First-principles data

Q: What does DFT (r2SCAN) give for an In atom (bonded to 4 O; to 5 O without the defect; 3.09 Å from the defect) at an O vacancy holding one H (charge -1; as H on metal; the missing O was bonded to 1 In, 1 Ga and 2 Zn; nearest metals Ga at 1.7 Å, Zn at 2.0 Å, Zn at 2.4 Å, In at 3.1 Å and Ga at 3.2 Å) in amorphous InGaZnO4 (remark: such values missed their lab check, which had only other elements; a learned potential made the glass; it may ionize in a larger cell; metals trap two of the electrons, and in HSE06 such forms are almost never as stable as charge +1)?
A: The quadrupole coupling C_Q of ¹¹⁵In is -199 MHz and the field-gradient asymmetry η is 0.83.